Simulation summary

GaP, complex of Si at the Ga position and Cd at the Ga position (SiGa–CdGa), charge 0, atom: P with 1 Si at 2.24 Å, 2 Ga at 2.37 Å and 1 Cd at 2.53 Å, 2.2 Å from the defect by DFT (r2SCAN) -> P Bader charge q (ground state) -1.08 e, defect-induced change in the Bader charge on phosphorus -0.28 e
NbSi2 (P6222, #180), P interstitial migration, phosphorus kicking out lattice Si, top saddle of the [001] diffusion path, P next to 4 Si and 5 Nb, host Si pushed off their sites by DFT (r2SCAN) -> P Bader charge -1.20 e, Bader atomic volume of phosphorus 16.3 Å^3
an extra P atom in amorphous W36Si14N50, relaxed from the largest voids, mean over sites by DFT (r2SCAN) (remark: a learned potential made the glass) -> q_Bader(P) at the lowest-barrier saddle point -0.24 e, volume of the Bader basin of P at the easiest hop's saddle 17.3 Å^3, magnetic moment of P at the saddle point of the jump with the lowest migration barrier 0 μ_B, nearest-neighbor distance of P at the saddle point of the lowest-barrier hop 2.06 Å
PtAl2 (Fm-3m), P trapped at a vacancy of Al, P next to 4 Pt and 6 Al by DFT (r2SCAN) -> P Bader charge -0.20 e, Bader atomic volume of phosphorus 17.4 Å^3
TiAlN2 (I41/amd, #141), V_Al–P complex, P coordinated to 3 N, one Ti atom shifted from its own site onto the Al sublattice by DFT (r2SCAN) -> P Bader charge 1.95 e, Bader atomic volume of phosphorus 7.7 Å^3